According to r2SCAN on r2SCAN+rVV10 geometries, a surface Zr atom (bonded to 6 O, and to F of the adsorbate; 1.6 Å below the adsorbate-free surface's top heavy atom; one of 3 alike) beside the adsorbed product of the step WF5* → WF4* + F* (earlier: WF6 dissociates at its bond to F) on pristine (-111) facet of m-ZrO2 (at a coverage of 0.75/nm²) (remark: the product may have lower forms) has a Bader atomic charge q(Zr) in the electronic ground state of 2.67 e, a final-state partial charge on Zr from Bader analysis, including the charge of the core hole of 2.74 e and a max–min spread in initial-state Zr 3d5/2 chemical shifts among like atoms of 0.49 eV.
According to r²SCAN, the Zr_{Y}-Zr_{Y} associate in C-type Y2O3 (charge 0, on the Y site with 6 O at 2.25 to 2.33 Å, atom: Zr with 6 O at 2.10 to 2.72 Å, part of the defect) has a ground-state q_Bader(Zr) of 2.02 e.